Computed values

At the DFT-HSE06 level, InTl4Br5 (100) (I4/m) (15.5-Å-thick slab) shows an ionization potential of 5.6 eV.

At the DFT-PBEsol level, a neutral Cd vacancy (site 4 of 4) in Cd4SnS3Te2 (Cm) (30-atom cell, from the pure elements) shows a defect formation energy of 0.7 eV.

At the DFT-HSE06 level, ordered CdS0.2Te0.8 (Imm2) shows a calculated smallest direct gap of 1.327 eV.

According to r2SCAN+rVV10, cobalt-site palladium (PdCo) (site 4 of 7) in Cu4NiCo7 (P3m1) (14.3% Pd doping) has a density of states within about 0.4 eV of the Fermi level of 0.624 states/eV per atom, a spin polarisation near the Fermi level of -49.11 %, a net spin moment of the cell of 11.28 μB and a largest spin moment on one atom of 1.961 μB.

At the DFT-r2SCAN level, the neutral gold self-interstitial (Au_i) in AuTi3C (Pm-3m) (40-atom host supercell) shows a density of states within about 0.4 eV of the Fermi level of 0.688 states/eV per atom.

At the DFT-HSE06 level, Al2Ga3InP6 (100) (C2) (17.6-Å-thick slab) shows an ionization potential of 5.9 eV.

According to r2SCAN+rVV10, TaHf2S4Se2 (P3m1) has a lattice constant a of 3.587 Å and a lattice constant c of 18.02 Å.

At the DFT-r2SCAN level, a neutral missing palladium atom (VPd) in PdK2F4 (P4/mmm) (28 atoms per supercell, pure elements as reference) shows a defect formation energy of 4.4 eV.